Simulation summary

Within r²SCAN+rVV10, a slab model of the orthorhombic Pca21 ZrO2 (001) surface (free-standing, 6 cation layers) (c as the polar axis, biaxial strain of -1.5%, OH⁻/H⁺ adsorbed on the positive/negative polar surfaces, 1 each per 26 Å²) (remark: not checked against measurements) is found to have an average bond length d_avg in cation layer 1 counted from the face on the positive side of the polarization of 2.088 Å, an average bond length d_avg in cation layer 2 counted from the face on the positive side of the polarization of 2.138 Å, an average bond length d_avg in cation layer 3 counted from the face on the positive side of the polarization of 2.136 Å, an average bond length d_avg in cation layer 4 counted from the face on the positive side of the polarization of 2.137 Å, an average bond length d_avg in cation layer 5 counted from the face on the positive side of the polarization of 2.137 Å and an average bond length d_avg in cation layer 6 counted from the face on the positive side of the polarization of 2.102 Å. Within r²SCAN+rVV10, a free-standing rhombohedral (R3) HfO2(111) slab with 5 cation layers (indexed on a 5.1 × 5.1 × 5.1 Å cell, 1×2 cell, with 1 × (O²⁻ added on the positive face and O²⁻ taken off on the negative face) per 88 Å² cell, faces named by its polarization as cut) (remark: not checked against measurements; the film left that phase as it relaxed, and what it became depends on the search) is found to have an average bond length d_avg in cation layer 1 counted from the face on the positive side of the polarization of 2.111 Å, an average bond length d_avg in cation layer 2 counted from the face on the positive side of the polarization of 2.127 Å, an average bond length d_avg in cation layer 3 counted from the face on the positive side of the polarization of 2.124 Å, an average bond length d_avg in cation layer 4 counted from the face on the positive side of the polarization of 2.124 Å and an average bond length d_avg in cation layer 5 counted from the face on the positive side of the polarization of 2.101 Å. a free-standing (010) film of 6 cation layers cut from antipolar orthorhombic (Pbca) Hf0.5Zr0.5O2 (indexed on a 10.0 × 5.2 × 5.1 Å cell, Hf and Zr in alternate planes, at +3% biaxial strain, bare) was studied in r²SCAN+rVV10 (remark: not checked against measurements; it may have no barrier to the lower form; only metastable), where its ⟨d_bond⟩ in cation layer 1 from the higher-E_vac face equals 2.055 Å, its ⟨d_bond⟩ in cation layer 2 from the higher-E_vac face equals 2.161 Å, its ⟨d_bond⟩ in cation layer 3 from the higher-E_vac face equals 2.165 Å, its ⟨d_bond⟩ in cation layer 4 from the higher-E_vac face equals 2.160 Å, its ⟨d_bond⟩ in cation layer 5 from the higher-E_vac face equals 2.142 Å and its ⟨d_bond⟩ in cation layer 6 from the higher-E_vac face equals 2.054 Å.